First-principles data

| compound | symmetry | theory | remark | formation energy [eV atom⁻¹] |
|---|---|---|---|---|
| monoclinic nickel indium sulfide | C2/m, monoclinic | rVV10 | - | -0.5 |
| rhombohedral Hf₂CSe | R3m, rhombohedral | AM05 | doubtful: it includes the strain energy of another functional's geometry | -1.2 |
| tetragonal K₂Cd₂F₄BrCl | I4mm, tetragonal | PBEsol+D3(BJ) | doubtful: it includes the strain energy of another functional's geometry | -2.1 |
| NiCuAl2 | P4/mmm | AM05 | - | -0.5 |